Within r2SCAN+rVV10, Au2Sb3 (R-3m) is found to have a compression modulus of 76 GPa. Within DFT (r2SCAN), Sr2Ru2GeN (Immm) is found to have a formation enthalpy of -0.50 eV per atom. HfNF (R-3m) was studied in r2SCAN+rVV10, where its net magnetization equals 0.00 μ_B/atom. CaVS2 (R-3m) was studied in DFT (r2SCAN), where its formation enthalpy equals -1.82 eV per atom. SrBi2Te4 (R-3m) was studied in DFT-PBE, where its D_calc equals 6.45 g/cm^3, its energy above the convex hull of competing phases equals 35 meV atom⁻¹ and its cohesion energy equals 2.97 eV per atom. CrSeCl (I41md) was studied in DFT (r2SCAN), where its net magnetization equals 1.00 μ_B/atom. Within DFT (r2SCAN), Ba2CoH5 (I4mm) (no spin) is found to have a volume per atom of 15.2 Å³/atom. Within DFT-PBE, ZrGeTe (P4/nmm) is found to have a net magnetization of 0.00 μ_B/atom. Within DFT (r2SCAN), Li2NiBr4 (Cmmm) is found to have a calculated lowest direct bandgap of 2.20 eV. Within DFT-PBE, LiThTe2 (Fm-3m) is found to have a volume per atom of 27.4 Å³/atom. Within DFT (r2SCAN), Zr3Ni4Sb4 (I-42m) is found to have a formation enthalpy of -0.73 eV per atom. Within DFT (r2SCAN), CrZrF6 (I4/mmm) is found to have a net magnetization of 0.00 μ_B/atom. U2PdSb4 (P-4m2) was studied in r2SCAN+rVV10, where its site magnetic moment (max.) equals 2.36 Bohr magnetons, its magnetisation μ0M equals 0.00 T, its magnitude of the spin polarization at the Fermi level equals 0.0 % and its energy by which FM order is favored over the best competing order equals -42 meV per magnetic atom. Within DFT (r2SCAN), Ni3O4(OH)2 (P-1) is found to have a net magnetization of 0.00 μ_B/atom. Ta3V2Ga3C (P63/mcm) was studied in DFT-PBE, where its calculated band gap Eg equals 0.00 eV. anhydrous cadmium sulfate (CdSO4) (P6222) was studied in evGW0, where its calculated band gap Eg equals 6.74 eV.